First-principles data

Q: What does DFT (r2SCAN) give for Mg3B2N4 [P-3m1]?
A: The D_calc is 2.34 g/cc and the cohesive energy E_c is 5.00 eV per atom.

Q: What does PBEsol+DMFT at 600 K, paramagnetic give for RuCrBr6 [P2/c]?
A: The maximum DMFT instantaneous local moment √⟨m_z²⟩ is 3.34 μ_B and the maximum persistent local moment μ_loc (one Cartesian component, paramagnetic DMFT) is 3.2 μ_B.